Simulation summary

Formula  System  Theory  Remark  Result
0.463 at.% Sn-substituted Si (Fd-3m, impurity density 2.3×10²⁰ cm⁻³)  regularly spaced neutral dopants, constrained to the pristine r2SCAN cell, no SO coupling  LAK on r2SCAN geometries  not checked against measurements  number of free carriers per dopant in the host's bands 0.00
GaN (space group P63mc) with 1.39% Ge occupancy of the N sites (6.1×10²⁰ Ge atoms per cm³)  regularly spaced neutral dopants, constrained to the pristine r2SCAN cell, no SO coupling  r2SCAN  not checked against measurements; one dopant per cell can't show mixed charge states  number of free carriers per dopant in the host's bands 0.00
S-doped InGaZnO4 (R3m, 6.25% of O sites substituted, 3.1×10²¹ cm⁻³)  crystal with Ga and Zn in separate layers, periodic array of neutral dopants, site beside 1 Ga and 3 Zn, at the undoped r2SCAN lattice, site symmetry 3m, no spin-orbit coupling  r2SCAN  not checked against measurements; another form is close in energy, and other methods may prefer it  number of free carriers per dopant in the host's bands 0.00
SiGe (F-43m) with 6.25% of the Ge atoms replaced by Sn (1.5×10²¹ cm⁻³)  non-SOC calculation, ordered alloy host at its undoped r2SCAN lattice constants, periodic neutral impurity array  TASK on r2SCAN geometries  not checked against measurements  number of free carriers per dopant in the host's bands 0.00
Ia-3 In2O3 containing 1.9×10²¹ Y atoms/cm³ in place of 6.25% of the In atoms  dopants: neutral and periodic, site neighbors: 6 O, lattice: undoped r2SCAN, site symmetry: 2, SOC: off  r2SCAN  not checked against measurements; another form is close in energy, and other methods may prefer it  number of free carriers per dopant in the host's bands 0.00
O-site-doped ZnO (P63mc, [Se]/([Se]+[O]) = 6.25%, N_Se = 2.6×10²¹ cm⁻³)  regularly spaced neutral dopants, constrained to the pristine r2SCAN cell, no SO coupling  TASK on r2SCAN geometries  not checked against measurements  number of free carriers per dopant in the host's bands 0.00
SiGe (F-43m) with N on 3.7% of the Si sites (8.7×10²⁰ cm⁻³)  ordered alloy, periodic array of neutral dopants, at the undoped r2SCAN lattice, no spin-orbit coupling  r2SCAN  not checked against measurements; one dopant per cell can't show mixed charge states  number of free carriers per dopant in the host's bands 0.00
Si3Ge (P-4m2) with Sn on 12.5% of the Ge sites (1.5×10²¹ cm⁻³)  ordered alloy, periodic array of neutral dopants, at the undoped r2SCAN lattice, no spin-orbit coupling  HSE06 on r2SCAN geometries  not checked against measurements  number of free carriers per dopant in the host's bands 0.00; calculated band gap of the undoped host 0.905 eV; calculated gap between the doped cell's filled and empty bands (at the sampled k-points) 0.831 eV
aluminum-doped β-Ga2O3 (C2/m) at a doping level of 9.5×10²⁰ cm⁻³ (2.5% of the gallium sites)  ordered array of neutral impurities, 6 nearest-neighbor O, pure host's r2SCAN lattice, local symmetry C_s, spin-orbit coupling neglected  TASK on r2SCAN geometries  not checked against measurements; another form is close in energy, and other methods may prefer it  number of free carriers per dopant in the host's bands 0.00
scandium-doped β-Ga2O3 (C2/m) at a doping level of 6.3×10²⁰ cm⁻³ (1.67% of the gallium sites)  ordered neutral dopants, site CN = 6 (O neighbors), undoped-host lattice (r2SCAN), w/o SOC  TASK on r2SCAN geometries  not checked against measurements  number of free carriers per dopant in the host's bands 0.00
β-Ga2O3 (C2/m) with La on 4.17% of the Ga sites (1.6×10²¹ cm⁻³)  periodic array of neutral dopants, site beside 6 O, at the undoped r2SCAN lattice, site symmetry m, no spin-orbit coupling  r2SCAN  not checked against measurements  number of free carriers per dopant in the host's bands 0.00
rhombohedral (R3m) InGaZnO4 in which 6.25% of the Zn is replaced by Be ([Be] = 7.7×10²⁰ cm⁻³)  Ga and Zn on separate crystal planes, periodically arranged neutral dopants, cell fixed to the undoped r2SCAN one, spin-orbit interaction omitted  r2SCAN  not checked against measurements  number of free carriers per dopant in the host's bands 0.00
β-Ga2O3 (C2/m) with Sc on 4.17% of the Ga sites (1.6×10²¹ cm⁻³)  periodic array of neutral dopants, site beside 6 O, at the undoped r2SCAN lattice, site symmetry m, no spin-orbit coupling  LAK on r2SCAN geometries  not checked against measurements  number of free carriers per dopant in the host's bands 0.00
B-doped InGaZnO4 (R3m, 25% of In sites substituted, 3.1×10²¹ cm⁻³)  Ga/Zn layer-ordered crystal, periodic neutral dopants on C_s sites, pristine r2SCAN cell, no SOC  LAK on r2SCAN geometries  not checked against measurements; the host is distorted throughout the cell  number of free carriers per dopant in the host's bands 0.00
SnO2 (P42/mnm) with Mo on 2.08% of the Sn sites (5.7×10²⁰ cm⁻³)  periodic array of neutral dopants, at the undoped r2SCAN lattice, no spin-orbit coupling  LAK on r2SCAN geometries  not checked against measurements; one dopant per cell can't show mixed charge states  number of free carriers per dopant in the host's bands 0.00
InGaZnO4 (R3m) with Tl on 6.25% of the In sites (7.7×10²⁰ cm⁻³)  crystal with Ga and Zn in separate layers, periodic array of neutral dopants, at the undoped r2SCAN lattice, no spin-orbit coupling  LAK on r2SCAN geometries  not checked against measurements  number of free carriers per dopant in the host's bands 0.00